DFT results

Compound & Space group & Case & Method & Remark & Result \\
\hline
Au vacancy on Al-terminated P21/m AuAl(001) & - & most stable ideal bulk termination, β = 92° cell setting & RPBE & the same calculation in r2SCAN missed its lab check on pure metals' adatoms; its lowest form is Au vacancy plus Al on Au's site plus Au on Al's site; a lower path may exist; may depend on the cell's size; this ideal face wouldn't be stable in equilibrium & migration energy E$_m$ for motion along [010] 0.88 eV; migration energy in the [010] direction referenced to the lowest metastable state on the path 0.35 eV; saddle-point energy for hopping along [010], referenced to the unreconstructed defect 0.19 eV \\
HCl on amorphous Al$_2$O$_3$ bearing 7.2 nm⁻² F & - & molecular adsorbate, areal density 0.90 nm⁻² & r2SCAN+rVV10 & one small patch, and a learned potential made the glass; the surface is metastable, as it has a lower form; a bond of the surface opens & minimum Cl-Al distance between adsorbate Cl and surface Al 2.48 Å; shortest Cl-H···F hydrogen bond length, from adsorbate H to acceptor F 1.54 Å; largest change in Cl-H bond length on adsorption 0.080 Å \\
reaction CH3* → CH2* + H* on Al-terminated RuAl(100) precovered with 5.6 CH3 per nm² & - & slab cell with a surface area of 1.07 nm² & rev-vdW-DF2 & - & length of the breaking C-H bond in the transition state 1.53 Å; magnitude of the TS imaginary frequency with the slab atoms held fixed 1282 cm-1; transition-state net Bader charge of the adsorbate -1.15 e; ΔE$_{ZPE}$‡ for the forward reaction -0.17 eV \\
otherwise H-covered Ge(110) & - & reaction Si2H6(g) → SiH3* + SiH3* (dissociative adsorption) at two bonded surface atoms (bare Ge and bare Ge), 1.36 nm² cell & HSE06-D3(BJ)//r2SCAN+rVV10 with a ωB97M-V cluster correction & r2SCAN+rVV10 missed its lab check on barriers & surface reaction barrier from the adsorbed reactant, E$_{act}$ 0.96 eV; transition state energy with respect to the isolated reactants 0.46 eV; E$_a$,rev 2.64 eV; overall reaction barrier, maximum energy rise from any state to a subsequent state 0.96 eV \\
alpha-quartz silicon dioxide & - & Si-site Pd, spin magnetic moments of 0 and 1 μB in charge states -2 and -3, respectively & HISS & a lower electronic state was found; an unsure charge correction; a lower state was found; such values missed their lab check & E$_{opt}$ (vertical), electron photoionization to the conduction band from charge -3 2.29 eV; vertical emission energy for radiative hole capture at charge state -3 6.69 eV \\
reaction Rh(EtCp)(cod)* → Rh(cyclo[CH2CH2CHCHCH2CHCHCH])(EtCp)* + H* on Rh(111) & - & cod: 1,5-cyclooctadiene & rev-vdW-DF2 & this method puts whole depositions too far uphill & energy of reaction with all species adsorbed separately -1.77 eV \\
monoclinic ZrO2 & P21/c & Re on Zr's site, net spin 2 μB at charge +1 and 3 μB at charge 0 & DD-r2SCAN & a lower electronic state was found; from an extrapolated curve; such barriers missed their lab check, and real ones can be far lower & classical barrier to electron trapping by the defect in charge state +1, from configuration-coordinate curves 0.27 eV \\
CH$_3$C(CH$_3$)NCCH$_3$/CoSi$_2$(111) (Si-terminated) & - & - & rev-vdW-DF2 & - & nearest surface Si distance from adsorbate C 1.93 Å; nearest surface Co distance from adsorbate C 2.04 Å; nearest surface Si distance from adsorbate N 1.92 Å; max. C-C bond length (adsorbate) 1.52 Å; longest carbon-nitrogen bond length in the adsorbate 1.46 Å \\
amorphous In-Ga-Zn oxide (In:Ga:Zn = 2:1:1) & - & H atom (of a hydroxyl; nearest O at 0.993 and 1.76 Å; its O has In at 2.24 Å (which has 6 O), In at 2.39 Å (5 O), In at 2.44 Å (6 O)) at interstitial H (charge -1; as a hydroxyl; nearest metals In at 2.5 Å, In at 2.7 Å, Zn at 2.8 Å, Zn at 2.8 Å and In at 2.9 Å) & LAK on r2SCAN geometries & such values missed their lab check, which had only other elements; a learned potential made the glass; the structure isn't a minimum in HSE06; metals trap two of the electrons, and in HSE06 such forms are almost never as stable as charge +1; includes a lasting rearrangement of the glass & C_Q (e²qQ/h) of ²H 0.209 MHz; η$_Q$ 0.03 \\
platinum pentafluoride & P2$_1$/c, #14 & - & rev-vdW-DF2 & open d shells are described poorly without a U; only collinear orders in a small cell were searched & total magnetization per formula unit 1 Bohr magnetons; maximum magnetic moment on an individual atom 0.43 Bohr magnetons \\
Ag2 Ba1 Ge2 & I4/mmm, #139 & r²SCAN geometry & HSE06 & - & ballistic conductance per unit area across the (001) plane 0.573 ×10¹⁵ S/m²; ballistic conductance per unit area across the (100) plane 0.441 ×10¹⁵ S/m²; ballistic conductance per unit area across the (110) plane 0.432 ×10¹⁵ S/m²; ballistic conductance per unit area across the (101) plane 0.464 ×10¹⁵ S/m²; ballistic conductance per unit area across the (111) plane 0.448 ×10¹⁵ S/m² \\
amorphous In-Ga-Zn-O (In:Ga:Zn = 3:1:1) & - & O atom (bonded to 2 In and 1 Zn at 1.94 to 2.18 Å), quenched, defect-free, sample ID 2 & r2SCAN & such values missed their lab check; a learned potential made the glass & ¹⁷O NMR quadrupolar coupling parameter C_Q 4.70 MHz; η$_Q$ 0.35 \\